La4PdZn (P4/mcc) by DFT-HSE06 (remark: doubtful: it relaxed to a cell whose proportions differ from the given one's by over 8%) => mean density of states in a window of roughly ±0.4 eV centred on EF 1.048 states/eV per atom
RuSe8Ta3 (Cm) by rVV10 (remark: doubtful: it relaxed to a cell whose proportions differ from the given one's by over 8%) => mean density of states in a window of roughly ±0.4 eV centred on EF 0.476 states/eV per atom
NNb3 (Pnma) by DFT-r2SCAN => mean density of states in a window of roughly ±0.4 eV centred on EF 0.475 states/eV per atom
Al8CaSr3 (P3m1), neutral point defect V_Al (site 1 of 4), 36-atom simulation cell by DFT-HSE06 => mean density of states in a window of roughly ±0.4 eV centred on EF 0.406 states/eV per atom
Hf2ZrIrN (Cmcm), Pb substituting for Ir, 1 in 6 by OFR2 => mean density of states in a window of roughly ±0.4 eV centred on EF 0.552 states/eV per atom
Al2CaZn2 (I4/mmm), neutral point defect V_Ca, 25-atom simulation cell by vdW-DF2 => mean density of states in a window of roughly ±0.4 eV centred on EF 0.394 states/eV per atom
Cu3AsS3Se (Cm) by HSE12s => mean density of states in a window of roughly ±0.4 eV centred on EF 0.002 states/eV per atom
Hf3PtS4Te4 (P2/m) by MS-PBEl => mean density of states in a window of roughly ±0.4 eV centred on EF 0.265 states/eV per atom